With r2SCAN, we obtain for a W contact to AlP(110) an interfacial energy per unit area (γ_int) of 2.00 J/m².